DFT results

Task: estimate the DFT-PBE result for Tl substituting for K in K2WCl6 [Fm-3m] (1 in 8).
Answer: lattice constant a 10.00 Å, average distance from the dopant site to its 12 nearest neighbors 3.543 Å and change in average atomic volume 0.277 %

Q: What does DFT-r2SCAN give for the (11-20) face of Al3CuNi [P-3m1, trigonal] (t_film = 4.1 Å)?
A: The work function Φ is 4.66 eV.